Calculated properties

Task: estimate the r2SCAN+rVV10 result for layered hexagonal Zn$_{0.67}$Mg$_{0.33}$O with its layers held flat and Se on 4.17% of the anion sites (zero external stress, random alloy modelled by one Zn$_{32}$Mg$_{16}$O$_{46}$Se$_{2}$ SQS).
Answer: effective number of nearest neighbors of Se 4.9 and mean bond distance of Se to its bonded neighbours 2.361 Å